[harmonic transition-state theory on RPBE//rev-vdW-DF2] H abstraction from HCOOH* to give COOH* and H* on Mo(321) bearing 1.2 PhEt per nm², 1.67 nm² cell, PhEt: ethylbenzene (remark: any barrier to entering the layer is left out): log10 of the reaction probability per collision from the gas (300 °C, if the layer doesn't block it) = -0.1
[r2SCAN+rVV10] hydroxylated anatase-phase TiO2 (001), terminal OH site density 4.7 per nm², reaction O-TiI3* + H2O → O-TiI2(OH)* + HI (co-reactant's ligand exchange; following O-H* + TiI4 → O-TiI3* + HI; the grafted Ti is bonded to one O and one OH of the surface), 1.28 nm² simulation cell: length of the new Ti-O bond in the product = 1.76 Å, length of the new H-O bond in the product = 0.97 Å
[rev-vdW-DF2] solid C4H10BCl3O (SMILES CC[O+](CC)[B-](Cl)(Cl)Cl), molecular crystal, space group Pbcn, 8 formula units per primitive cell: mean B-Cl bond length = 1.845 Å, mean B-O bond length = 1.552 Å, shortest intermolecular Cl-Cl contact = 3.42 Å, shortest intermolecular H-H contact = 2.23 Å, shortest intermolecular Cl-H contact = 2.91 Å
[RPBE//rev-vdW-DF2] the reaction CO2* → CO* + O* on Ir(211) precovered with 9.1 CO per nm², 1.09 nm² cell (remark: the reactant is unbound in this method, so this means little): activation barrier from the adsorbed reactant = 1.91 eV
[RPBE] trinickel silicide (Pm-3m), L1_2 structure, uniaxial tension along [110], all other stress components relaxed (remark: not checked against measurements; in r2SCAN an instability sets in before the peak): engineering tensile strain at the peak stress = 10 %
[r2SCAN] palladium silicide (P-62m), La atom occupying a Pd lattice site, lowest-energy inequivalent site, rich limits bounded by the elemental phases or spontaneous vacancy formation, competing compounds not considered (remark: not checked against measurements): solution energy (Pd-rich, La from bulk La) = 0.20 eV, solution energy (Si-rich, La from bulk La) = -0.84 eV
[HSE06] m-hafnia, pair made of a C atom occupying an O lattice site and a Ba atom occupying a Hf lattice site, charge +1, spin 1/2, on the O site with 3 Hf at a mean 2.08 Å, about C1 symmetry, nucleus: C with 2 O at 1.40 to 1.42 Å and 2 Hf at 2.37 to 2.46 Å, part of the defect and with the most spin (remark: this charge is never the stable one): principal ¹³C hyperfine value (smallest in size) = 39.1 MHz, principal ¹³C hyperfine value (middle in size) = 41.2 MHz, principal ¹³C hyperfine value (largest in size) = 245 MHz, core-polarization part of the isotropic ¹³C hyperfine coupling = -76.9 MHz
[rev-vdW-DF2] cyclic fragment cyclo[CCH2CHCHCHCHCH2CH] adsorbed at the Al/Cu-terminated (101) facet of θ-CuAl2 (remark: this method missed its lab check; the surface itself rearranges): formation energy (against CH4(g) and H2(g)) = 8.57 eV
[r2SCAN] Zr on Si's site near the interface of Hf0.5Zr0.5O2/SiO2 on Si(001), located 0.6 Å into the amorphous Hf0.5Zr0.5O2 film from interface 3, the second SiO2/Hf0.5Zr0.5O2 interface, bonded to 4 O atoms (remark: one site in one model; shallow levels aren't counted): stable charge across the gap of Si = 0.00 e
[r2SCAN molecular dynamics] initially bare Cu(110), then modified (added Br: 8.4 per nm²), recoil ejection of Br from the surface, kick along the outward normal to the Br atom, which has 2 Br-Cu bonds to the surface and is outermost, 0.72 nm² cell at 0 K, one trajectory after a recoil of 3.423 eV (remark: may be off, as the trajectory didn't conserve energy well): force pulling the Br back (at 21.04 fs) = 1.32 eV/Å, force pulling the Br back (at 38.76 fs) = 1.29 eV/Å, force pulling the Br back (at 63.13 fs) = 1.10 eV/Å, force pulling the Br back (at 86.88 fs) = 0.87 eV/Å, force pulling the Br back (at 120.6 fs) = 0.64 eV/Å, force pulling the Br back (at 156.47 fs) = 0.30 eV/Å
[LAK on r2SCAN geometries] amorphous In-Zn oxide (In:Zn = 5:1), Zn atom (bonded to 5 O; to 4 O without the defect; 2.80 Å from the defect) at interstitial H (charge -1; as a hydroxyl; nearest metals Zn at 2.5 Å, Zn at 2.6 Å, In at 2.7 Å, In at 2.7 Å and In at 2.8 Å) (remark: such values missed their lab check; a learned potential made the glass; it may ionize in a larger cell; metals trap two of the electrons, and in HSE06 such forms are almost never as stable as charge +1): quadrupole coupling C_Q of ⁶⁷Zn = 19.2 MHz
[r2SCAN-D4/SMD//B3LYP-D4] water-induced Si–O bond rupture in a low-κ organosilicate modeled as a Si(CH3)2(OH)-OH cluster in aqueous solution, associative pathway in pure water, 3 extra explicit H2O (remark: this method missed its lab check): Gibbs energy barrier at 25 °C (largest rise from the reactants or any minimum reached first) = 122.7 kJ/mol, log10 of the Eyring rate per bond in s⁻¹ (25 °C, in pure water) = -8.7
[r2SCAN ΔSCF on r2SCAN+rVV10 geometries] clean TiN(100), surface Ti atom (bonded to 5 N, and to N of the adsorbate; level with the adsorbate-free surface's top heavy atom; one of 3 alike) beside the adsorbed product of the step ZrCp(NMe2)3 → Zr(C5H5)(NMe2)2* + NMe2*, surface coverage 0.86 nm⁻² (remark: its lab check passed, but had no case like this; the program warned about the relaxation's electronic state; the product may have lower forms): core-level Ti 2p3/2 binding-energy shift (relative to the substrate's own line) = 0.11 eV, initial-state part of the Ti 2p3/2 shift (relative to the substrate's own line) = 0.14 eV, final-state (screening) part of the Ti 2p3/2 shift (relative to the substrate's own line) = -0.03 eV
[PBEsol on HSE06 geometries] diamond-cubic Ge (Fd-3m), Cu on Ge's site, at the measured lattice, charge -2, spin 1/2, about Cs symmetry, nucleus: Ge with 1 Cu at 2.30 Å and 3 Ge at 2.43 to 2.47 Å, 3.73 Å from the atom with the most spin, mean of 2 alike (remark: probably depends on the cell's size; sensitive to the k-mesh): net spin on the atom (in its Voronoi cell) = 0.034 electrons
[r2SCAN] non-crystalline In-Ga oxide of metal composition In:Ga = 3:1, Ga atom (bonded to 4 O; 3.57 Å from the defect) at an O vacancy (charge +2; the missing O was bonded to 3 In; nearest metals In at 2.5 Å, In at 2.6 Å, In at 2.9 Å, Ga at 3.1 Å and In at 3.2 Å) (remark: not checked against measurements; a learned potential made the glass; includes a lasting rearrangement of the glass; without the cell's charged background, about 0.2 eV higher per unit of positive charge; with the core hole its sign may differ): initial-state Ga 1s binding-energy shift (relative to its element's mean in the defect-free film) = -0.08 eV, initial-state Ga 1s binding-energy shift (relative to the same atom without the defect) = 0.09 eV
[HSE06] ZrSiO4 (I41/amd), vacancy of O next to interstitial H, charge 0, spin 1/2, about Cs symmetry, nucleus: Zr with 7 O at 2.09 to 2.30 Å and 1 H at 2.36 Å, 3.76 Å from the atom with the most spin (remark: hardly checked against measurements for such a metal; this charge is never the stable one; much of the isotropic part may be the PAW potential's error; the isotropic part is numerically unsure by about 3 MHz; the orbital term is left out, and may be large; the isotropic part lacks core polarization): isotropic ⁹¹Zr hyperfine coupling a = 13.3 MHz
[RPBE on rescaled r2SCAN geometries] NiGa (Pm-3m), decohesion between adjacent (100) planes, stepped fracture surface, lateral cell size 4.07 Å by 4.07 Å (remark: not checked against measurements; may be of another magnetic state): relaxed work of separation (both faces together, for the lowest structure found in r2SCAN) = 2.65 J/m²
[rev-vdW-DF2] bare Pt(111) surface, ordered monolayer of the sulfonic acid C18H38O3S (R-SO3H → RSO3* + ½ H2, R = octadecyl), molecules packed at 3.75 per nm², 1 to a cell (remark: this kind of calculation missed its lab check): monolayer thickness (from the uncoated surface's top atom to the molecules', not counting H) = 18.7 Å
[PBEsol ΔSCF on r2SCAN+rVV10 geometries] clean, distorted cubic TaN(100) surface, C atom (bonded to H and 2 C, and to Ta of the surface; one of 2 alike) of intact adsorbed thiophene, surface coverage 0.65 nm⁻² (remark: its lab check passed, but had no case like this; the thin slab distorts; the surface is metastable, as it has a lower form; the slab is probably too thin, so it may be 0.4 eV off): core-level C 1s binding energy (from the Fermi level, calibrated to one measured line) = 284.82 eV
[PBEsol] SrTiO3–CaTiO3 perovskite superlattice with (110) orientation, 3 and 1 cation planes in turn, stress-free, space group Pnc2, pseudocubic axes a ≤ b (remark: not checked against measurements): lattice constant a = 3.861 Å, lattice constant b = 3.861 Å, lattice constant c = 3.905 Å, volume per formula unit = 58.23 Å³, mean bond angle at the anions that join octahedra = 164.2 degrees
[r2SCAN + Landauer transport] molybdenum incorporated on aluminum sites at the Σ9 symmetric tilt GB (plane (221), rotation axis [1-10]) in CsCl-type NiAl, 4.06 solute atoms/nm² (remark: this method missed its lab check on pure metals' clean boundaries; a lower structure may exist; may not be converged): specific resistance added to the clean boundary's = 0.54 fΩ m², specific resistance = 1.65 fΩ m², mean electron reflection probability = 63.6 %, Landauer conductance per area = 0.3856 ×10¹⁵ S/m²
[r2SCAN] Ru (P63/mmc), Ti-F pair (Ti on Ru's site and F off-centre on a vacant Ru site), 96-site supercell: Ti-F distance (in the most stable configuration found) = 1.98 Å
[LAK on r2SCAN geometries] In-Ga-Zn oxide (amorphous, 5:1:3 metal atomic ratio), Zn atom (with a share of the trapped electrons; neighbours O at 1.98, 2.00 and 2.04 Å; nearest metal In at 2.58 Å; 2.99 Å from the defect) at interstitial H (charge -1; as a hydroxyl; nearest metals In at 2.5 Å, In at 2.6 Å, In at 2.6 Å, Ga at 2.7 Å and Zn at 3.0 Å) (remark: such values missed their lab check; a learned potential made the glass; it may ionize in a larger cell; metals trap two of the electrons, and in HSE06 such forms are almost never as stable as charge +1; the sign means little, as η is near 1): quadrupole coupling C_Q of ⁶⁷Zn = 11.5 MHz, field-gradient asymmetry η = 1
[HSE06 on r2SCAN+rVV10 geometries] wurtzite GaN co-doped with Sr (4.17% of cation sites) and Sn (4.17% of cation sites), cell and ions relaxed to zero stress, single Ga44Sr2Sn2N48 SQS cell (remark: this method missed its lab check): calculated band gap (counting any defect levels) = 2.72 eV